Computed values

According to binary-encounter-Bethe (BEB) theory on Hartree-Fock orbitals with an ωB97M-V threshold, gaseous GaH2F (name: fluorodihydridogallium) (remark: not checked against measurements) has a peak total electron-impact ionization cross section of 4.48 Å² and an electron energy at the peak of the ionization cross section of 94 eV.

According to binary-encounter-Bethe (BEB) theory on Hartree-Fock orbitals with an ωB97M-V threshold, gaseous ZnCl(hmds) (name: (bis(trimethylsilyl)amido)chlorozinc) (remark: not checked against measurements) has a peak total electron-impact ionization cross section of 30.2 Å² and an electron energy at the peak of the ionization cross section of 74 eV.

According to binary-encounter-Bethe (BEB) theory on Hartree-Fock orbitals with an ωB97M-V threshold, gaseous B(SH)3 (name: tris(sulfanyl)borane) (remark: not checked against measurements) has a peak total electron-impact ionization cross section of 13.3 Å² and an electron energy at the peak of the ionization cross section of 64 eV.

At the binary-encounter-Bethe (BEB) theory on Hartree-Fock orbitals with an ωB97M-V threshold level, gaseous IrBr(CO) (name: bromo(carbonyl)iridium) (remark: not checked against measurements; Hartree-Fock's electronic state may differ from DFT's) shows a peak total electron-impact ionization cross section of 12.0 Å² and an electron energy at the peak of the ionization cross section of 74 eV.

At the binary-encounter-Bethe (BEB) theory on Hartree-Fock orbitals with an ωB97M-V threshold level, gaseous BMeEt (name: ethyl(methyl)boron) (remark: not checked against measurements) shows a peak total electron-impact ionization cross section of 10.8 Å² and an electron energy at the peak of the ionization cross section of 71 eV.

At the binary-encounter-Bethe (BEB) theory on Hartree-Fock orbitals with an ωB97M-V threshold level, gaseous Si(vinyl)4 (name: tetravinylsilane) (remark: not checked against measurements) shows a peak total electron-impact ionization cross section of 22.2 Å² and an electron energy at the peak of the ionization cross section of 71 eV.

At the binary-encounter-Bethe (BEB) theory on Hartree-Fock orbitals with an ωB97M-V threshold level, gaseous Al(O)H (name: hydridooxoaluminium) (remark: not checked against measurements) shows a peak total electron-impact ionization cross section of 5.50 Å² and an electron energy at the peak of the ionization cross section of 69 eV.

According to binary-encounter-Bethe (BEB) theory on Hartree-Fock orbitals with an ωB97M-V threshold, gaseous BMeF2 (name: difluoro(methyl)borane) (remark: not checked against measurements) has a peak total electron-impact ionization cross section of 5.98 Å² and an electron energy at the peak of the ionization cross section of 99 eV.

At the binary-encounter-Bethe (BEB) theory on Hartree-Fock orbitals with an ωB97M-V threshold level, gaseous IrOF4 (name: tetrafluorooxoiridium) (remark: not checked against measurements; its ionization threshold is unsure; Hartree-Fock's electronic state may differ from DFT's) shows a peak total electron-impact ionization cross section of 8.57 Å² and an electron energy at the peak of the ionization cross section of 122 eV.

At the binary-encounter-Bethe (BEB) theory on Hartree-Fock orbitals with an ωB97M-V threshold level, gaseous GaMe(nBu) (name: butyl(methyl)gallium) (remark: not checked against measurements) shows a peak total electron-impact ionization cross section of 17.1 Å² and an electron energy at the peak of the ionization cross section of 72 eV.

According to binary-encounter-Bethe (BEB) theory on Hartree-Fock orbitals with an ωB97M-V threshold, gaseous AlF3(NCMe) (name: (acetonitrile)trifluoroaluminium) (remark: not checked against measurements; its ionization threshold is unsure) has a peak total electron-impact ionization cross section of 10.4 Å² and an electron energy at the peak of the ionization cross section of 100 eV.

According to binary-encounter-Bethe (BEB) theory on Hartree-Fock orbitals with an ωB97M-V threshold, gaseous SiFBr2I (name: dibromofluoroiodosilane) (remark: not checked against measurements) has a peak total electron-impact ionization cross section of 15.3 Å² and an electron energy at the peak of the ionization cross section of 66 eV.

At the binary-encounter-Bethe (BEB) theory on Hartree-Fock orbitals with an ωB97M-V threshold level, gaseous HfO2 (name: hafnium dioxide) (remark: not checked against measurements; Hartree-Fock's electronic state may differ from DFT's) shows a peak total electron-impact ionization cross section of 8.10 Å² and an electron energy at the peak of the ionization cross section of 81 eV.

According to binary-encounter-Bethe (BEB) theory on Hartree-Fock orbitals with an ωB97M-V threshold, gaseous TeH(tBu) (name: (tert-butyl)hydridotellurium) (remark: not checked against measurements) has a peak total electron-impact ionization cross section of 16.2 Å² and an electron energy at the peak of the ionization cross section of 66 eV.

At the binary-encounter-Bethe (BEB) theory on Hartree-Fock orbitals with an ωB97M-V threshold level, gaseous Fe(CO)3(CNMe) (name: tricarbonyl(methyl isocyanide)iron) (remark: not checked against measurements; Hartree-Fock's electronic state may differ from DFT's; a ground state's spin is unsure) shows a peak total electron-impact ionization cross section of 16.4 Å² and an electron energy at the peak of the ionization cross section of 95 eV.

According to binary-encounter-Bethe (BEB) theory on Hartree-Fock orbitals with an ωB97M-V threshold, gaseous SiH2(C2H4) (name: (ethylene)dihydridosilicon) (remark: not checked against measurements) has a peak total electron-impact ionization cross section of 9.37 Å² and an electron energy at the peak of the ionization cross section of 66 eV.

At the binary-encounter-Bethe (BEB) theory on Hartree-Fock orbitals with an ωB97M-V threshold level, gaseous SiF2ClI (name: chlorodifluoroiodosilane) (remark: not checked against measurements) shows a peak total electron-impact ionization cross section of 11.4 Å² and an electron energy at the peak of the ionization cross section of 74 eV.

At the binary-encounter-Bethe (BEB) theory on Hartree-Fock orbitals with an ωB97M-V threshold level, gaseous SnMe3(vinyl) (name: trimethyl(vinyl)tin) (remark: not checked against measurements) shows a peak total electron-impact ionization cross section of 17.7 Å² and an electron energy at the peak of the ionization cross section of 69 eV.

At the binary-encounter-Bethe (BEB) theory on Hartree-Fock orbitals with an ωB97M-V threshold level, gaseous Rh(EtCp)(C2H4) (name: (ethylcyclopentadienyl)(ethylene)rhodium) (remark: not checked against measurements; Hartree-Fock's electronic state may differ from DFT's) shows a peak total electron-impact ionization cross section of 27.1 Å² and an electron energy at the peak of the ionization cross section of 75 eV.

According to binary-encounter-Bethe (BEB) theory on Hartree-Fock orbitals with an ωB97M-V threshold, gaseous RhCp(CO)(NMe3) (name: carbonyl(cyclopentadienyl)(trimethylamine)rhodium) (remark: not checked against measurements; Hartree-Fock's electronic state may differ from DFT's) has a peak total electron-impact ionization cross section of 29.8 Å² and an electron energy at the peak of the ionization cross section of 78 eV.

At the binary-encounter-Bethe (BEB) theory on Hartree-Fock orbitals with an ωB97M-V threshold level, gaseous OsI3 (name: osmium triiodide) (remark: not checked against measurements; Hartree-Fock's electronic state may differ from DFT's) shows a peak total electron-impact ionization cross section of 19.6 Å² and an electron energy at the peak of the ionization cross section of 58 eV.

At the binary-encounter-Bethe (BEB) theory on Hartree-Fock orbitals with an ωB97M-V threshold level, gaseous LuH (name: lutetium monohydride) (remark: not checked against measurements; Hartree-Fock's electronic state may differ from DFT's) shows a peak total electron-impact ionization cross section of 6.15 Å² and an electron energy at the peak of the ionization cross section of 50 eV.

At the binary-encounter-Bethe (BEB) theory on Hartree-Fock orbitals with an ωB97M-V threshold level, gaseous CFBr2I (name: dibromofluoroiodomethane) (remark: not checked against measurements) shows a peak total electron-impact ionization cross section of 14.6 Å² and an electron energy at the peak of the ionization cross section of 67 eV.

According to binary-encounter-Bethe (BEB) theory on Hartree-Fock orbitals with an ωB97M-V threshold, gaseous Si(NCO) (name: (isocyanato)silicon) (remark: not checked against measurements) has a peak total electron-impact ionization cross section of 7.64 Å² and an electron energy at the peak of the ionization cross section of 72 eV.

At the binary-encounter-Bethe (BEB) theory on Hartree-Fock orbitals with an ωB97M-V threshold level, gaseous SiCl2Br2 (name: dibromodichlorosilane) (remark: not checked against measurements) shows a peak total electron-impact ionization cross section of 15.7 Å² and an electron energy at the peak of the ionization cross section of 68 eV.

According to binary-encounter-Bethe (BEB) theory on Hartree-Fock orbitals with an ωB97M-V threshold, gaseous B(NCO)3 (name: tris(isocyanato)borane) (remark: not checked against measurements) has a peak total electron-impact ionization cross section of 12.9 Å² and an electron energy at the peak of the ionization cross section of 96 eV.

At the binary-encounter-Bethe (BEB) theory on Hartree-Fock orbitals with an ωB97M-V threshold level, gaseous Ta(SiH3)F4 (name: tetrafluoro(silyl)tantalum) (remark: not checked against measurements; Hartree-Fock's electronic state may differ from DFT's) shows a peak total electron-impact ionization cross section of 10.7 Å² and an electron energy at the peak of the ionization cross section of 96 eV.

According to binary-encounter-Bethe (BEB) theory on Hartree-Fock orbitals with an ωB97M-V threshold, gaseous BCl(NH2)2 (name: diaminochloroborane) (remark: not checked against measurements) has a peak total electron-impact ionization cross section of 9.81 Å² and an electron energy at the peak of the ionization cross section of 76 eV.

At the binary-encounter-Bethe (BEB) theory on Hartree-Fock orbitals with an ωB97M-V threshold level, gaseous Mg(iPr)Cl (name: chloro(isopropyl)magnesium) (remark: not checked against measurements) shows a peak total electron-impact ionization cross section of 14.3 Å² and an electron energy at the peak of the ionization cross section of 68 eV.

At the binary-encounter-Bethe (BEB) theory on Hartree-Fock orbitals with an ωB97M-V threshold level, gaseous ZnMeI (name: iodo(methyl)zinc) (remark: not checked against measurements) shows a peak total electron-impact ionization cross section of 11.3 Å² and an electron energy at the peak of the ionization cross section of 62 eV.

According to binary-encounter-Bethe (BEB) theory on Hartree-Fock orbitals with an ωB97M-V threshold, gaseous AlFCl (name: chlorofluoroaluminium) (remark: not checked against measurements) has a peak total electron-impact ionization cross section of 6.66 Å² and an electron energy at the peak of the ionization cross section of 73 eV.

At the binary-encounter-Bethe (BEB) theory on Hartree-Fock orbitals with an ωB97M-V threshold level, gaseous ZrCl4(PMe3) (name: tetrachloro(trimethylphosphine)zirconium) (remark: not checked against measurements; Hartree-Fock's electronic state may differ from DFT's) shows a peak total electron-impact ionization cross section of 27.2 Å² and an electron energy at the peak of the ionization cross section of 72 eV.